1. rhombohedral Ba2Sc2Mg15 (space group #166): r²SCAN volume 27.0 Å³/atom